First-principles data

| Crystal | Space group | Functional | Result |
|---|---|---|---|
| monoclinic Cs2Mn(AsO4)(CO3) | P2_1/m | hybrid DFT (HSE06) | largest absolute integrated magnetization in any Mn atomic sphere 3.32 μ_B |
| rhombohedral sodium manganese indium bromide (Na3MnIn3Br8) | R-3m | hybrid DFT (HSE06) | largest absolute integrated magnetization in any Mn atomic sphere 4.59 μ_B |
| rhombohedral cesium vanadium fluoride (Cs3VF6) | R-3m | hybrid DFT (HSE06) | largest absolute integrated magnetization in any V atomic sphere 1.55 μ_B |
| triclinic Cr4OF11 | P1 | hybrid DFT (HSE06) | largest absolute integrated magnetization in any Cr atomic sphere 2.44 μ_B; largest absolute integrated magnetization in any O atomic sphere 0.48 μ_B |
| KCuNiSe3 | P21/m | hybrid DFT (HSE06) | largest absolute integrated magnetization in any Ni atomic sphere 0.91 μ_B; largest absolute integrated magnetization in any Se atomic sphere 0.15 μ_B; largest absolute integrated magnetization in any Cu atomic sphere 0.11 μ_B |
| rhombohedral rubidium uranium chloride (RbUCl6) | R-3m | hybrid DFT (HSE06) | largest absolute integrated magnetization in any U atomic sphere 1.06 μ_B |
| monoclinic rubidium lead cobalt fluoride (Rb2PbCoF6) | C2/m | hybrid DFT (HSE06) | largest absolute integrated magnetization in any Co atomic sphere 2.65 μ_B |
| KSnVCl6 | P312 | hybrid DFT (HSE06) | largest absolute integrated magnetization in any V atomic sphere 1.77 μ_B |